Computed values

formula, symmetry, system, method, remark, frequency of the lowest Γ-point optical mode (negative values denote imaginary frequencies) [cm^-1]
GaB₂N₂P, No. 156, -, DFT (PBEsol), -, 165.6
CsCl-type PdLi, Pm-3m, +2% biaxial strain in the (001) plane, DFT (PBEsol), -, 376.9
MoSSe, No. 187, (0001) plane strained biaxially by -0.8%, PBE+D3(BJ), -, 34.80
HfWO₅, No. 107, -, DFT (PBE), -, -165.1
ordered W₀.₅Mo₀.₅Se₂, No. 187, "+3% equibiaxial strain in (0001), other strain components zero", PBE+D3(BJ), -, 24.61
Sn₃Se₂Te, No. 139, -, DFT (PBEsol), -, -27.66
RuPtCuAl3, Pmmm, -, PET-OMAD-S (machine-learned potential), -, -61.60
NiCu₃, No. 221, -, EAM (force field), -, 178.8
NaFe₄BiO₈, No. 160, -, SevenNet-0 (machine-learned potential), not the ground state, 95.75
SnPbTe₂, No. 166, -, DFT (PBE), -, -34.51
ordered AlP₀.₅As₀.₅, No. 160, -, GFN1-xTB (tight binding), -, 66.81
tin(IV) nitride (Sn₃N₄), No. 220, -, revPBE+D3(BJ), -, 54.06
Pd₄PbSi, No. 59, -, MACE-MPA-0 (machine-learned potential), -, -100.2
Fe₂CoNi, No. 156, -, MACE-MPA-0 (machine-learned potential), -, 67.81
ordered Mg₀.₅Hg₀.₅S, No. 123, -, PET-MAD-S 1.6 (machine-learned potential), -, 76.64
Mg₄SnGeSi₂N₈, No. 1, -, PET-OMAD-S (machine-learned potential), -, 148.7